monoclinic HfO2 (P21/c), Al on Hf's site next to Ti on Hf's site, charge 0, spin 1/2, about C1 symmetry, nucleus: Hf with 7 O at 2.04 to 2.26 Å, 3.65 Å from the atom with the most spin by DD-PBE0 on HSE06 geometries (remark: a lower, rearranged state exists) -> net spin within the atom's Voronoi cell -0.001 electrons